Simulation summary

With r²SCAN+D3(BJ), we obtain for ZrCuF6 (I4/m, tetragonal) a ρ of 3.596 g/cc, a ⟨d_NN⟩ of 1.948 Å, a unit-cell parameter a of 5.462 Å, a cell length c of 8.322 Å and a d_min(Cu–any atom) of 1.925 Å.
Calculations on ReWS2Te2 (Cm, monoclinic) (at 4 GPa) with r²SCAN+D3(BJ) yield a unit-cell parameter a of 26.24 Å, a b-axis length of 3.227 Å, a cell length c of 5.819 Å, a ρ of 9.495 g/cc, a ⟨d_NN⟩ of 2.481 Å and a shortest Te–X distance (X in the first shell) of 2.630 Å.